Simulation summary

compound & space group & system & theory & remark & result \\
\hline
gold & Fm-3m, cubic & In on Au's site at the coherent twin boundary on (111) & r2SCAN (VASP) & - & Bader charge on In at the site closest to the fault plane 1.0 e; minimum In–Au separation for the site nearest the fault plane 2.927 Å; distance of the In atom from its nominal position when occupying the site nearest the fault plane 0.00 Å; Bader charge on In in the bulk-like region far from the fault 1.0 e; shortest nearest-neighbour distance d(In–Au) at a site remote from the fault 2.925 Å; distance of the In atom from its ideal site in the bulk-like region far from the fault 0.00 Å \\
pristine bixbyite-type In2O3(111) & - & surface In atom (bonded to 5 O, and to Cl of the adsorbate; 1.3 Å below the adsorbate-free surface's top heavy atom) beside intact adsorbed MoO2Cl2, adsorption density 0.56 nm⁻² & r2SCAN on r2SCAN+rVV10 geometries & at best metastable, as a reacted form is lower & net Bader charge of the indium atom in the ground state 1.90 e; Bader charge on In in the core-hole state, including the charge of the hole 2.32 e \\
In substituted at the Ti position in non-crystalline Ti38B25N37 & - & arithmetic mean over sites & r²SCAN & a learned potential made the glass & electrons lost by In according to Bader charge analysis 1.10 e; volume assigned to indium by Bader partitioning of the charge density 15.4 Å3; magnetic moment per In atom 0 Bohr magnetons; distance between In and the closest atom 2.15 Å \\
zirconium boride & P6/mmm, hexagonal & In diffusion by exchange with a vacancy, on the Zr sublattice, in a pair with one Zr vacancy & r²SCAN & - & q_Bader(In) at the transition state 0.72 e; m_In at the TS 0 Bohr magnetons; transition-state relaxation volume 4.4 Å3; shortest In-B interatomic distance at the saddle point 2.42 Å; shortest In-Zr interatomic distance at the saddle point 2.71 Å \\
MoSi2 & I4/mmm & In migration by the vacancy mechanism, on Si's site, paired with a vacancy of Si & r²SCAN & - & QTAIM charge of In in the ground-state configuration 0.36 e; magnetic moment of the indium atom in the minimum-energy configuration 0 Bohr magnetons; ΔV_rel (ground state) 6.5 Å3; shortest In-Si distance in the lowest-energy state 2.62 Å; shortest In-Mo distance in the lowest-energy state 2.65 Å \\
tungsten hemicarbide & P-31m, trigonal & In diffusion by exchange with a vacancy, on the W sublattice, in a pair with one W vacancy & r²SCAN & - & QTAIM charge of In in the ground-state configuration 0.36 e; magnetic moment of the indium atom in the minimum-energy configuration 0 Bohr magnetons; ΔV_rel (ground state) 1.1 Å3; shortest In-C distance in the lowest-energy state 2.55 Å; shortest In-W distance in the lowest-energy state 2.73 Å \\
zinc-blende InP & F-43m & N on P's site next to a vacancy of P, charge +1, atom: In with 1 N at 2.18 Å and 2 P at 2.53 to 2.54 Å, 2.2 Å from the defect & r²SCAN & - & net Bader charge on In in the ground state 0.92 e; change in In Bader charge relative to the perfect crystal 0.10 e \\
OH/H-terminated GaAs(110) (one OH on each top-layer Ga, one H on each top-layer As) & - & In atom (in C2H6In; bonded to 2 C, and to 2 O of the surface) of the adsorbed product of the step O-H* + InMe3 → O-InMe2* + CH4, adsorption density 0.74 nm⁻² & r2SCAN on r2SCAN+rVV10 geometries & the surface is metastable, as it has a lower form; the product may have lower forms & net Bader charge of the indium atom in the ground state 1.43 e; Bader charge on In in the core-hole state, including the charge of the hole 1.83 e; Bader electrons gained by the adsorbate upon core-hole creation (overestimates the charge transfer) 0.24 \\